Calculated properties

| Formula | System | Functional | Remark | Intrinsic-atomic-orbital (IAO) charge of N (ground state) [e] |
|---|---|---|---|---|
| amorphous HfO2 on amorphous InGaZn4O7 | added N atom (bonded to 1 O at 1.36 Å, 1 Ga at 1.96 Å and 1 Hf at 2.31 Å; 0.6 Å into the amorphous HfO2 from the interface) at an O vacancy with added N (charge +2; spin moment 1 μB; 0.6 Å into the amorphous HfO2 from the interface) in a stack | HSE06 | one small model of the interface; includes a wider rearrangement of the stack | -0.31 |
| coherently strained Al0.25Ga0.75N on GaN(0001) | N atom (bonded to 4 Ga at 1.93 to 1.97 Å; 3.2 Å from the defect's centre; 6.2 Å into the GaN from the interface at the N face (000-1) of GaN) at an N vacancy (charge +1; 6.2 Å into the GaN from the interface at the N face (000-1) of GaN) in a stack | HSE06 | one small model of the interface; the alloy is an ordered stand-in | -0.84 |